Within HISS, a Si dangling bond (backed by three Si, a centre of the Pb family) near the interface of SiO2/Si0.75Ge0.25(110) interface with the Si0.75Ge0.25 strained to Si (at a depth of 0.8 Å in the Si0.75Ge0.25 from interface 2) (remark: one site in one model; one charge is only metastable; the same calculation in HSE06 failed its lab check on Si and SiC) is found to have a transition level above valence band of Si0.75Ge0.25 (0/-1) of 1.17 eV.